{"compound": "Mo4W2TaTi2", "space_group": "No. 12", "system": "(001)-oriented surface, t_film = 6.7 Å", "method": "HSE06", "calculated band gap [eV]": 0.00}
{"compound": "Pt2Sn2HfS10", "space_group": "No. 156", "system": "neutral S monovacancy (V_{S}) (site 10 of 10), relative to the pure elements, supercell of 45 atoms", "method": "rVV10", "defect formation energy [eV]": 4.03}
{"compound": "In2La4O", "space_group": "No. 139", "system": "(100)-oriented surface, t_film = 4.9 Å", "method": "r²SCAN+D3(BJ)", "surface energy [J/m²]": 0.95}
{"compound": "Sn3Ga12Sb6TeS2", "space_group": "No. 42", "method": "GGA-PBEsol", "volume [Å³ per atom]": 27.5}
{"compound": "SrO2", "space_group": "Immm", "method": "r²SCAN", "energy of formation [eV per atom]": -2.08, "expt.": "SrO2 (tetragonal, I4/mmm): formation enthalpy = -633.5 kJ/mol (298 K)"}
{"compound": "VAl4O7", "space_group": "Cmcm", "method": "mTASK", "largest spin moment on one atom [μB]": 2.815}
{"compound": "Nb3ReSe8", "system": "Bi substituting for Nb (site 3 of 3) in a sheet, 1 in 9", "method": "HSE06", "density of states within about 0.4 eV of the Fermi level [states/eV per atom]": 0.095, "spin polarisation near the Fermi level [%]": -32.37, "net spin moment of the cell [μB]": 2, "largest spin moment on one atom [μB]": 0.537}
{"compound": "rock-salt HfN", "system": "Li incorporated on the Hf sublattice (Li_{Hf}), 6.25% Li-doped", "method": "WC", "density of states within about 0.4 eV of the Fermi level [states/eV per atom]": 0.286}
{"compound": "Co6HfZr2Si6", "space_group": "I4/mmm", "system": "Ni substituting for Co (site 2 of 2), 8.33% Ni", "method": "r²SCAN", "density of states within about 0.4 eV of the Fermi level [states/eV per atom]": 0.477, "spin polarisation near the Fermi level [%]": 1.18, "net spin moment of the cell [μB]": 0.819, "largest spin moment on one atom [μB]": 0.474}
{"compound": "CaCu4Zn4", "space_group": "I4/m", "system": "(101) surface, 11.4 Å film", "method": "r²SCAN+D3(BJ)", "work function [eV]": 4.21}
{"compound": "Pd2Fe5Mn", "space_group": "No. 47", "system": "neutral Pd monovacancy (V_{Pd}), 32 atoms per supercell", "method": "r²SCAN", "density of states within about 0.4 eV of the Fermi level [states/eV per atom]": 0.661, "spin polarisation near the Fermi level [%]": -59.28, "net spin moment of the cell [μB]": 76.71, "largest spin moment on one atom [μB]": 3.936}
{"compound": "Zr3TiO8", "space_group": "Immm", "method": "GGA-PBEsol", "static permittivity": 71.4}
{"compound": "BiIrSc", "space_group": "No. 216", "system": "(110)-oriented surface, t_film = 4.5 Å", "method": "vdW-DF3-opt1", "calculated band gap [eV]": 0.00}
{"compound": "NbMo7", "space_group": "R-3m", "system": "Zr substituting for Nb, 1 in 4", "method": "r²SCAN+SOC", "remark": "doubtful: it includes the strain energy of another functional's geometry", "substitution energy [eV]": 0.29}
{"compound": "Au3TiMg2", "space_group": "No. 123", "system": "(110)-oriented surface, t_film = 8.9 Å", "method": "HSE06", "net moment [μB per atom]": 0.24}
{"compound": "InY3O", "space_group": "No. 194", "system": "Se incorporated on the O sublattice (Se_{O}), 1 out of 6", "method": "MACE-MPA-0 (machine-learned potential)", "substitution energy [eV]": 4.37}
{"compound": "WNbO5", "space_group": "No. 129", "method": "r²SCAN+rVV10", "remark": "doubtful: it includes the strain energy of another functional's geometry", "energy of formation [eV per atom]": -2.41}
{"compound": "SnZn5Sc6", "space_group": "No. 65", "method": "PET-MAD-S 1.6 (machine-learned potential)", "remark": "without LO-TO splitting", "top optical phonon [cm⁻¹]": 244}
{"compound": "AlGa2ScO6", "space_group": "No. 15", "system": "(001)-oriented surface, t_film = 7.7 Å", "method": "BEEF-vdW", "calculated smallest direct gap [eV]": 2.609}
{"compound": "MoZrSeTe3", "space_group": "No. 156", "system": "neutral Zr on the Mo site (Zr_{Mo}), 24 atoms per supercell", "method": "r²SCAN+rVV10", "mean outward shift of the defect site's first shell of neighbours [Å]": 0.111, "largest shift of a host atom [Å]": 0.133}
{"compound": "ZnCo3Y2Ge4", "space_group": "No. 115", "system": "neutral Zn on the Y site (Zn_{Y}), relative to the pure elements, supercell of 30 atoms", "method": "MACE-MPA-0 (machine-learned potential)", "defect formation energy [eV]": 3.52}
{"compound": "CoMn3Si4", "space_group": "No. 146", "method": "PBEsol+DMFT", "largest lasting moment of a d shell in the paramagnet [μB]": 0.643, "largest instantaneous moment of a d shell [μB]": 1.966}
{"compound": "La2Ir4InAs3", "space_group": "P-4m2", "method": "r²SCAN", "density of states within about 0.4 eV of the Fermi level [states/eV per atom]": 0.462}
{"compound": "Pt3Cu", "space_group": "R-3m", "method": "GGA-PBEsol", "energy of formation [eV per atom]": -0.07}
{"compound": "Sn3S2Se4", "space_group": "C2/m", "system": "sheet, 2 layers", "method": "HSE06@PBE", "electron affinity [eV]": 5.02}
{"compound": "CsClF6", "space_group": "No. 148", "method": "r²SCAN-L", "remark": "doubtful", "mean electron mass [electron masses]": 3.40}
{"compound": "GaCu4Ge", "space_group": "No. 74", "method": "r²SCAN", "lattice constant a [Å]": 4.232, "lattice constant b [Å]": 15.53, "lattice constant c [Å]": 4.698}
{"compound": "BaNi4O8", "space_group": "R-3m", "system": "Bi substituting for Ni (site 1 of 2), 25% Bi", "method": "MS2", "density of states within about 0.4 eV of the Fermi level [states/eV per atom]": 0.037, "spin polarisation near the Fermi level [%]": 99.55, "net spin moment of the cell [μB]": 3, "largest spin moment on one atom [μB]": 0.857}
{"compound": "K8Au4P2BiSb", "space_group": "No. 44", "method": "r²SCAN", "energy of formation [eV per atom]": -0.58}
{"compound": "Mo4W4Ta", "space_group": "No. 139", "system": "(100)-oriented surface, t_film = 14.2 Å", "method": "HSE06", "work function [eV]": 4.11}
{"compound": "GaAgAuSc", "space_group": "No. 216", "system": "(110)-oriented surface, t_film = 6.9 Å", "method": "LDA", "remark": "doubtful: it includes the strain energy of another functional's geometry", "surface energy [J/m²]": 1.33}
{"compound": "Ag2BrCl3", "space_group": "No. 6", "system": "two-dimensional crystal, 1L", "method": "r²SCAN+D4", "energy of formation [eV per atom]": -0.46}